Relaxed structures from a DFT study of a free-standing 1.1 nm thick (100) film of CuAl2 (I4/mcm); 11 atomic layers, both faces Al-terminated and cut 1.09 Å above the next Al layer, with 3.5 F atoms/nm² adsorbed in an ordered layer on the top face

They can include metastable forms, forms that only their symmetry keeps from distorting, and reference structures, such as a clean host or a free molecule. Many lattices were held, and may come from another functional.

A film (16 Al, 6 Cu and 1 F atoms), relaxed in PBEsol:
23
Lattice="4.7938 0 0 0 5.995 0 0 0 25.1" pbc="T T F"
Al 4.76 0.843 7.537
Al 2.385 5.081 7.527
Al 2.369 1.998 8.428
Al 4.78 3.909 8.41
Cu 1.173 5.946 9.596
Cu 3.573 5.947 9.617
Al 4.772 2.031 10.423
Al 2.366 3.871 10.426
Al 2.37 0.928 11.577
Al 4.767 4.962 11.585
Cu 1.174 2.944 12.515
Cu 3.568 2.928 12.517
Al 2.37 4.963 13.431
Al 0.004 0.909 13.452
Al 2.37 2.039 14.605
Al 4.771 3.882 14.577
Cu 3.559 5.916 15.411
Cu 1.192 5.898 15.457
Al 4.754 1.982 16.433
Al 2.441 3.929 16.767
Al 2.406 1.119 17.393
Al 4.721 5.399 17.568
F 1.222 4.278 18.244

A film (16 Al, 6 Cu and 1 F atoms), relaxed in PBEsol:
23
Lattice="4.7938 0 0 0 5.995 0 0 0 25.1" pbc="T T F"
Al 0.009 0.788 7.603
Al 2.406 4.987 7.623
Al 2.406 1.963 8.46
Al 0.009 3.876 8.475
Cu 1.208 5.921 9.676
Cu 3.603 5.921 9.676
Al 0.009 1.998 10.472
Al 2.406 3.849 10.472
Al 2.406 0.89 11.654
Al 0.009 4.967 11.656
Cu 1.209 2.936 12.536
Cu 3.602 2.936 12.536
Al 0.009 0.923 13.542
Al 2.406 4.971 13.556
Al 2.406 2 14.562
Al 0.009 3.949 14.562
Cu 1.201 5.987 15.601
Cu 3.61 5.987 15.601
Al 2.406 3.933 16.416
Al 0.009 2.094 16.504
Al 2.406 1.382 17.337
Al 0.009 4.755 17.453
F 0.009 5.193 19.071

A film (16 Al, 6 Cu and 1 F atoms), relaxed in r2SCAN:
23
Lattice="4.7938 0 0 0 5.995 0 0 0 25.1" pbc="T T F"
Al 0.009 0.872 7.674
Al 2.406 4.901 7.694
Al 2.406 1.976 8.465
Al 0.009 3.861 8.477
Cu 1.208 5.921 9.686
Cu 3.603 5.921 9.686
Al 0.009 1.994 10.482
Al 2.406 3.853 10.481
Al 2.406 0.897 11.666
Al 0.009 4.975 11.675
Cu 1.208 2.941 12.529
Cu 3.603 2.941 12.529
Al 0.009 0.925 13.547
Al 2.406 4.986 13.554
Al 2.406 1.979 14.532
Al 0.009 3.991 14.531
Cu 1.202 0.004 15.632
Cu 3.609 0.004 15.632
Al 2.406 3.937 16.345
Al 0.009 2.104 16.452
Al 2.406 1.456 17.31
Al 0.009 4.694 17.423
F 0.009 5.084 19.041

A film (16 Al, 6 Cu and 1 F atoms), relaxed in PBEsol:
23
Lattice="4.7938 0 0 0 5.995 0 0 0 25.1" pbc="T T F"
Al 4.766 0.929 7.584
Al 2.362 5.155 7.584
Al 2.376 2.084 8.456
Al 4.752 4 8.456
Cu 1.167 0.044 9.652
Cu 3.564 0.044 9.653
Al 4.758 2.113 10.462
Al 2.37 3.971 10.462
Al 2.37 1.012 11.631
Al 4.758 5.072 11.631
Cu 1.167 3.042 12.518
Cu 3.564 3.042 12.538
Al 4.75 1.022 13.504
Al 2.378 5.062 13.504
Al 2.359 2.09 14.573
Al 4.769 3.994 14.573
Cu 1.167 0.044 15.472
Cu 3.564 0.044 15.578
Al 4.689 2.159 16.555
Al 2.439 3.925 16.555
Al 2.228 1.106 17.466
Al 0.106 4.978 17.466
F 1.167 0.044 18.664

A film (16 Al, 6 Cu and 1 F atoms), relaxed in r2SCAN:
23
Lattice="4.7938 0 0 0 5.995 0 0 0 25.1" pbc="T T F"
Al 4.761 0.959 7.611
Al 2.367 5.125 7.611
Al 2.367 2.092 8.446
Al 4.762 3.992 8.446
Cu 1.167 0.044 9.654
Cu 3.564 0.044 9.656
Al 4.756 2.112 10.461
Al 2.372 3.971 10.461
Al 2.37 1.01 11.637
Al 4.758 5.074 11.637
Cu 1.167 3.042 12.519
Cu 3.564 3.042 12.534
Al 4.744 1.017 13.512
Al 2.384 5.067 13.512
Al 2.359 2.075 14.564
Al 4.769 4.009 14.564
Cu 1.167 0.044 15.472
Cu 3.564 0.044 15.635
Al 4.664 2.179 16.544
Al 2.464 3.905 16.544
Al 2.191 1.15 17.449
Al 0.144 4.934 17.449
F 1.167 0.044 18.621
